Crystal & Symmetry & System & Functional & Remark & Surface energy [J/m2] \\
\hline
(010) Ge$_2$TcO$_6$ surface & P2$_1$/c & - & r2SCAN meta-GGA & - & 1.14 \\
(01$\bar{1}$3) CuSbSe$_2$ surface & P3m1 & - & r2SCAN+rVV10 & - & 0.37 \\
(22$\bar{1}$) CsAgI$_2$ surface & C2/c & - & r2SCAN meta-GGA & - & 0.11 \\
(110) CrTe surface & P4$_2$/mmc & - & r2SCAN meta-GGA & - & 0.41 \\
(11$\bar{2}$0) V$_6$Sn$_2$C surface & P$\bar{3}$m1 & - & DFT (PBEsol) & - & 1.94 \\
NbFe4Si2 & P42/mnm & (110) surface & r2SCAN meta-GGA & - & 2.12 \\
GaGe14As & F-43m & (110) surface & r2SCAN meta-GGA & - & 1.08 \\
(10$\bar{2}$) Cs$_8$CrO$_5$(N$_3$)$_3$F surface & P1 & treated as non-magnetic & r2SCAN+rVV10 & perhaps lowered by a distortion & 0.27 \\
YBiFeMoO7 & Cc & (110) surface & r2SCAN+rVV10 & - & 0.95 \\
tetragonal RbTiF₄(101) surface & P4/nmm & - & r2SCAN meta-GGA & - & 0.45 \\
(11$\bar{2}$0) Mg$_2$V$_2$Rh$_5$Al surface & R$\bar{3}$m & - & r2SCAN meta-GGA & - & 1.83 \\
(010) AgHg$_2$InTe$_4$ surface & Pmn2$_1$ & - & r2SCAN+rVV10 & - & 0.23 \\
L10 FePt & P4/mmm & (102) surface & r2SCAN meta-GGA & - & 2.23 \\
(113) Cd$_3$NiCr$_8$S$_{16}$ surface & Cc & - & r2SCAN meta-GGA & may be polar & 0.83 \\
(211) Mn$_2$Al$_3$ surface & P4$_1$32 & - & r2SCAN meta-GGA & - & 1.56 \\
(221) La$_3$AlO surface & Pm$\bar{3}$m & - & r2SCAN+rVV10 & - & 1.24 \\
(001) BeGeO$_3$ surface & Cmcm & - & r2SCAN meta-GGA & - & 0.46 \\
(11$\bar{2}$1) Li$_2$O surface & P$\bar{6}$ & - & r2SCAN meta-GGA & perhaps lowered by a distortion & 0.74 \\
Na2TeO3 & P21/c & (001) surface & r2SCAN meta-GGA & - & 0.30 \\
(102) Mn$_2$GaGe surface & P4/mmm & - & r2SCAN meta-GGA & - & 0.99 \\
(0001) Mg$_{19}$P$_2$N$_{10}$Te surface & P6$_3$/mmc & - & r2SCAN meta-GGA & may be polar & 1.20 \\
Ho3Ru3InGa8 & Pm-3m & (210) surface & r2SCAN meta-GGA & - & 1.55 \\
(0001) SiI$_3$ surface & R$\bar{3}$ & - & r2SCAN meta-GGA & - & 0.02 \\
(0001) Ti$_2$Nb$_7$WTe$_4$Se$_{12}$ surface & P$\bar{6}$m2 & alternate slab termination & r2SCAN meta-GGA & - & 0.59 \\